Sc2Sr3O5I2 [Cmcm] | r2SCAN+rVV10, averaged at 300 K | avg. mh*: 1.22 m0
AlTi2 [I4/mmm] | r2SCANh | density: 4.13 g cm⁻³